{"formula": "2H-YCuO2", "sg": "P63/mmc", "case": "-1.6% uniaxial strain along [0001]", "xc": "PBEsol+U", "V/N [Å³/atom]": 15}